First-principles data

1. RhAgP2O8 [C2/m], +3% biaxial strain in the (001) plane: DFT-r2SCAN calculated bandgap energy 0.00 eV
2. LaAlSiO [P6_3mc]: r2SCAN0 calculated bandgap energy 1.77 eV
3. calcium titanium tin oxide (Ca2Ti2SnO8) [C2/m]: DD-RSH-CAM calculated bandgap energy 6.47 eV
4. Co5Al7 intermetallic [Amm2], +1.5% shear strain between [100] and [010]: DFT-HSE06 calculated bandgap energy 0.00 eV
5. Ti3MoCu2 intermetallic [P-3m1]: DFT-r2SCAN calculated bandgap energy 0.00 eV
6. ruthenium oxide (RuO4) [C2/c], at 3 GPa: B1WC calculated bandgap energy 3.34 eV
7. ordered Zr0.5Ti0.5SeS [P2/m], +1.5% biaxial strain in the (100) plane: DFT (LDA) (remark: doubtful: the gap is so narrow that the bands may be crossed or inverted) calculated bandgap energy 0.13 eV
8. vanadium aluminum boride (V4AlB5) [Amm2]: OFR2 calculated bandgap energy 0.00 eV
9. B5N4P [I-4m2]: DFT-PBEsol calculated bandgap energy 0.27 eV
10. Sr2OSe [P4/nmm]: HSEsol calculated bandgap energy 3.38 eV
11. Ta2WMoSe8 [P-6m2], +1.6% uniaxial strain along [11-20]: rev-vdW-DF2 calculated bandgap energy 0.00 eV
12. C7H7NO3S [P-1], at 6 GPa: SCAN0 calculated bandgap energy 3.47 eV
13. HfPo [Fm-3m]: DFT-PBEsol calculated bandgap energy 0.00 eV
14. C14H4S12 [P-1]: HSE06+D3 calculated bandgap energy 2.13 eV
15. oxammite (C2H10N2O5): DFT (LDA) calculated bandgap energy 3.39 eV
16. Pb2SnSi3C6 [P1]: r2SCAN+rVV10+SOC calculated bandgap energy 0.00 eV
17. ZrSnSe2Te2 [P-3m1], +3% biaxial strain in the (0001) plane: r2SCAN+rVV10 calculated bandgap energy 0.00 eV
18. titanium zinc bromide (Ti2ZnBr4) [C2/m]: TM calculated bandgap energy 0.20 eV
19. AgBiS2 [R3m]: GW (G₀W₀@HSE06) calculated bandgap energy 2.44 eV [experiment: AgBiS2 (cubic distorted rocksalt, Fm-3m): optical gap 0.9 eV (bulk)]
20. CsAlTe2 [Immm], at 8 GPa: DFT-HSE06 calculated bandgap energy 1.75 eV
21. ZnSnCl6 [R-3], +3% biaxial strain in the (0001) plane: GLLB-SC calculated bandgap energy 3.54 eV
22. Co5PdMn2 intermetallic [R3m]: DFT-r2SCAN calculated bandgap energy 0.00 eV
23. lead indium oxide (PbIn2O4) [Fd-3m]: r2SCAN+D3(BJ) calculated bandgap energy 2.48 eV
24. Al2SSe2 [I41md]: DFT-PBEsol calculated bandgap energy 2.47 eV